Simulation summary

At the DFT-r2SCAN level, a (110)-oriented surface of NbVRu$_{2}$ in P4/mmm, no. 123 (8.2 Å thin film) shows a mean distance to the nearest neighbour of 2.550 Å, a distance between the film's outermost nuclei of 6.330 Å and a shortest distance between two atoms of 2.437 Å.
At the DFT-r2SCAN level, a (010)-oriented surface of La$_{3}$Au$_{4}$Sn$_{2}$ in C2/m, no. 12 (9.4 Å thin film) shows a mean distance to the nearest neighbour of 2.870 Å, a distance between the film's outermost nuclei of 7.722 Å and a shortest distance between two atoms of 2.764 Å.